First-principles data

Task: estimate the DFT-r2SCAN result for AsCa5Ga2 [I4/mcm].
Answer: μ0M 0.043 T and electron spin polarisation at εF 28 %

Task: estimate the r2SCAN+rVV10 result for C12H16Br2CuN8 [C2/c].
Answer: μ0M 0.029 T

Q: What does DFT-r2SCAN give for FePt14Ti [P4/mmm]?
A: The μ0M is 0.27 T and the electron spin polarisation at εF is -2 %.

Task: estimate the r2SCAN+U result for CoMo2O10Sb2 [C2/c].
Answer: μ0M 0.17 T